{"formula": "Y4HfPd15", "sg": "P4/mmm, no. 123", "xc": "r2SCAN", "ε2^inter(0.5 eV)": 16, "ε2^inter(0.75 eV)": 5.0, "ε2^inter(1 eV)": 6.7, "ε2^inter(1.25 eV)": 6.9, "ε2^inter(1.5 eV)": 6.1, "ε2^inter(2 eV)": 19}